Computed values

Formula, Case, Functional, Remark, Fraction of the surface shadowed by the molecules' van der Waals spheres, "Maximum gap diameter, d_max [Å]", Mean height of the topmost atoms of the molecules above the surface [Å]
"methylated amorphous SiO2 (a model of SiOCH), with 2.8 Si-CH3 and 1.4 OH per nm²", "inhibitor layer of butyltrihydroxysilane (bound by Si(nBu)(OH)3 → SiC4H11O3* + H*, opening a bond of the surface), 1.45 nm² cell, 0.7 molecules per nm²", r²SCAN+rVV10, one patch of a glass that a learned potential made; the slab may have a lower form, 0.28, 8.0, 3.0